Calculated properties

the gas-phase dissociative ionization e⁻ + HfCl(OMe)3 → Hf(OMe)3⁺ + Cl + 2 e⁻ / ωB97M-V//ωB97X-D3(BJ) (remark: not checked against measurements) / thermochemical threshold E_th(0 K): 11.38 eV
electron-impact ion-pair formation from gas-phase GeHBr2 giving GeHBr⁺ and Br⁻ / ωB97M-V//ωB97X-D3(BJ) (remark: not checked against measurements) / thermochemical threshold E_th(0 K): 7.87 eV
dissociative ionization of gaseous Pd(PF3) by electron impact yielding Pd⁺ + PF3 + 2 e⁻ / B2GP-PLYP-D3(BJ)//ωB97X-D3(BJ) (remark: not checked against measurements) / thermochemical threshold E_th(0 K): 10.43 eV
dissociative electron attachment to gas-phase SnFCl yielding SnCl⁻ + F / CCSD(T)//ωB97X-D3(BJ) (remark: not checked against measurements) / thermochemical threshold E_th(0 K): 3.75 eV
the gas-phase dissociative electron attachment e⁻ + TiF(OH)3 → TiF(OH)2⁻ + OH / r2SCAN-D4//ωB97X-D3(BJ) (remark: not checked against measurements) / thermochemical threshold E_th(0 K): 4.36 eV
gas-phase dissociative ionization e⁻ + SiMeBr2 → SiMeBr⁺ + Br + 2 e⁻ / ωB97M-V//ωB97X-D3(BJ) (remark: not checked against measurements) / thermochemical threshold E_th(0 K): 10.95 eV
gas-phase dissociative ionization e⁻ + BMe → B⁺ + CH3 + 2 e⁻ / PBE0-D3(BJ)//ωB97X-D3(BJ) (remark: not checked against measurements) / thermochemical threshold E_th(0 K): 12.56 eV
AsH⁻ formation through loss of neutral CF3 in DEA to gaseous AsH(CF3) / B2GP-PLYP-D3(BJ)//ωB97X-D3(BJ) (remark: not checked against measurements) / thermochemical threshold E_th(0 K): 1.47 eV
the gas-phase dissociative ionization e⁻ + MoCp(CO) → Mo(CO) + Cp⁺ + 2 e⁻ / CCSD(T)//ωB97X-D3(BJ) (remark: not checked against measurements; some of this molecule's thresholds have a large triples correction; a ground state's spin is unsure) / thermochemical threshold E_th(0 K): 12.72 eV
dissociative electron attachment to gas-phase GeF2Cl yielding GeF2⁻ + Cl / B2GP-PLYP-D3(BJ)//ωB97X-D3(BJ) (remark: not checked against measurements) / thermochemical threshold E_th(0 K): 0.87 eV
S(O)H2⁺ + O + 2e⁻ channel in electron ionization of gaseous SO2H2 / B2GP-PLYP-D3(BJ)//ωB97X-D3(BJ) (remark: not checked against measurements) / thermochemical threshold E_th(0 K): 14.35 eV
gas-phase dissociative electron attachment e⁻ + SiF3(NHtBu) → SiF3⁻ + NHtBu / PBE0-D3(BJ)//ωB97X-D3(BJ) (remark: not checked against measurements) / thermochemical threshold E_th(0 K): 2.39 eV
dissociative electron attachment to gas-phase MoH6 yielding MoH5⁻ + H / ωB97M-V//ωB97X-D3(BJ) (remark: not checked against measurements) / thermochemical threshold E_th(0 K): 0.94 eV
dissociative electron ionisation of an isolated RhClBr2 molecule giving neutral RhBr2, Cl⁺ and 2 outgoing electrons / ωB97M-V//ωB97X-D3(BJ) (remark: not checked against measurements; a ground state's spin is unsure) / thermochemical threshold E_th(0 K): 15.08 eV
reaction Co(CO)(NO)(OH2)(g) + e⁻ → Co(CO)(OH2)(g) + NO⁺(g) + 2e⁻ / ωB97M-V//ωB97X-D3(BJ) (remark: not checked against measurements; spin-contaminated) / thermochemical threshold E_th(0 K): 10.91 eV
reaction CH2SH(g) + e⁻ → CH2(g) + SH⁺(g) + 2e⁻, parent molecule: sulfanylmethyl radical / r2SCAN-D4//ωB97X-D3(BJ) (remark: not checked against measurements) / thermochemical threshold E_th(0 K): 14.11 eV
the gas-phase dissociative ionization e⁻ + SnMe2(OH)2 → SnMe(OH)2⁺ + CH3 + 2 e⁻ / PBE0-D3(BJ)//ωB97X-D3(BJ) (remark: not checked against measurements) / thermochemical threshold E_th(0 K): 10.01 eV
the gas-phase dissociative electron attachment e⁻ + Hf(tBu)Cl3 → Hf(tBu)Cl2⁻ + Cl / PBE0-D3(BJ)//ωB97X-D3(BJ) (remark: not checked against measurements) / thermochemical threshold E_th(0 K): 4.56 eV
gas-phase dissociative ionization e⁻ + GaCl3(NMe3) → GaCl3 + NMe3⁺ + 2 e⁻ / B2GP-PLYP-D3(BJ)//ωB97X-D3(BJ) (remark: not checked against measurements) / thermochemical threshold E_th(0 K): 9.47 eV
gas-phase dissociative electron attachment e⁻ + Si(NMe2)2(OH) → Si(NMe2)(OH) + NMe2⁻ / B2GP-PLYP-D3(BJ)//ωB97X-D3(BJ) (remark: not checked against measurements) / thermochemical threshold E_th(0 K): 1.42 eV
gas-phase dissociative electron attachment e⁻ + ZrCl4(NMe3) → ZrCl4⁻ + NMe3 / ωB97M-V//ωB97X-D3(BJ) (remark: not checked against measurements) / thermochemical threshold E_th(0 K): -0.63 eV
gas-phase dissociative ionization e⁻ + Zn(OiPr) → Zn + OiPr⁺ (rearranged) + 2 e⁻ / PBE0-D3(BJ)//ωB97X-D3(BJ) (remark: not checked against measurements) / thermochemical threshold E_th(0 K): 6.86 eV
gas-phase dissociative electron attachment e⁻ + PhOMe → C7H7O (SMILES [CH2]Oc1ccccc1) + H⁻, parent molecule: anisole / ωB97M-V//ωB97X-D3(BJ) (remark: not checked against measurements) / thermochemical threshold E_th(0 K): 3.36 eV
gas-phase electron-impact dissociative ionization e + SiH2(PH3) → SiH2⁺ + PH3 + 2e / CCSD(T)//ωB97X-D3(BJ) (remark: not checked against measurements) / thermochemical threshold E_th(0 K): 10.04 eV
dissociative electron attachment to gas-phase CF2Cl yielding CFCl⁻ + F / B2GP-PLYP-D3(BJ)//ωB97X-D3(BJ) (remark: not checked against measurements) / thermochemical threshold E_th(0 K): 2.91 eV
POBr2⁺ + Br + 2e⁻ channel in electron ionization of gaseous POBr3 / B2GP-PLYP-D3(BJ)//ωB97X-D3(BJ) (remark: not checked against measurements) / thermochemical threshold E_th(0 K): 11.37 eV
gas-phase dissociative electron attachment e⁻ + SnCl2(NEt2) → SnCl(NEt2) + Cl⁻ / PBE0-D3(BJ)//ωB97X-D3(BJ) (remark: not checked against measurements) / thermochemical threshold E_th(0 K): -1.17 eV
the gas-phase dissociative electron attachment e⁻ + C2F3 → C2F2⁻ + F, parent molecule: trifluorovinyl radical / ωB97M-V//ωB97X-D3(BJ) (remark: not checked against measurements) / thermochemical threshold E_th(0 K): 2.62 eV
the gas-phase dissociative ionization e⁻ + PH(iPr) → P(iPr) + H⁺ + 2 e⁻ / B2GP-PLYP-D3(BJ)//ωB97X-D3(BJ) (remark: not checked against measurements) / thermochemical threshold E_th(0 K): 16.72 eV
gas-phase dissociative electron attachment e⁻ + SnH2(PMe3) → SnH(PMe3) + H⁻ / CCSD(T)//ωB97X-D3(BJ) (remark: not checked against measurements) / thermochemical threshold E_th(0 K): 1.98 eV
gas-phase dissociative electron attachment e⁻ + RuMeCl → RuMe + Cl⁻ / B2GP-PLYP-D3(BJ)//ωB97X-D3(BJ) (remark: not checked against measurements; a ground state's spin is unsure) / thermochemical threshold E_th(0 K): 0.11 eV
free-electron attachment to vapor-phase CH3CF=CH2 with dissociation into CH3CFCH and H⁻, parent molecule: 2-fluoropropene / ωB97M-V//ωB97X-D3(BJ) (remark: not checked against measurements) / thermochemical threshold E_th(0 K): 4.16 eV